ωB97M-V//ωB97X-D3(BJ) gives gaseous RuH(iPr-amd)(CO)2 (name: dicarbonyl(N,N'-diisopropylacetamidinato)hydridoruthenium) a N 2p share of the orbital emptied by vertical ionization of 76 %, a Ru 4d share of the orbital emptied by vertical ionization of 10 %, a C 2p share of the orbital emptied by vertical ionization of 8 % and a root-mean-square radius of the orbital emptied by vertical ionization of 1.9 Å.
ωB97M-V//ωB97X-D3(BJ) gives gaseous SbCl2(NHtBu) (name: (tert-butylamido)dichloroantimony) a N 2p share of the orbital emptied by vertical ionization of 71 %, a C 2p share of the orbital emptied by vertical ionization of 12 %, a Cl 3p share of the orbital emptied by vertical ionization of 9 % and a root-mean-square radius of the orbital emptied by vertical ionization of 1.7 Å.
ωB97M-V//ωB97X-D3(BJ) predicts that gaseous Y(iPr-fmd)3 (name: tris(N,N'-diisopropylformamidinato)yttrium) has a N 2p share of the orbital emptied by vertical ionization of 85 %, a C 2p share of the orbital emptied by vertical ionization of 8 % and a root-mean-square radius of the orbital emptied by vertical ionization of 1.9 Å.
ωB97M-V//ωB97X-D3(BJ) gives gaseous Se(NHMe)(NEtMe) (name: (ethylmethylamido)(methylamido)selenium) a N 2p share of the orbital emptied by vertical ionization of 54 %, a Se 4p share of the orbital emptied by vertical ionization of 30 %, a H 1s share of the orbital emptied by vertical ionization of 11 % and a root-mean-square radius of the orbital emptied by vertical ionization of 1.9 Å.
ωB97M-V//ωB97X-D3(BJ) gives gaseous GeCl2(NEtMe) (name: dichloro(ethylmethylamido)germanium) (remark: spin-contaminated) a N 2p share of the orbital emptied by vertical ionization of 50 %, a Cl 3p share of the orbital emptied by vertical ionization of 12 %, a Ge 4s share of the orbital emptied by vertical ionization of 12 %, a Ge 4p share of the orbital emptied by vertical ionization of 10 %, a H 1s share of the orbital emptied by vertical ionization of 8 % and a C 2p share of the orbital emptied by vertical ionization of 4 %.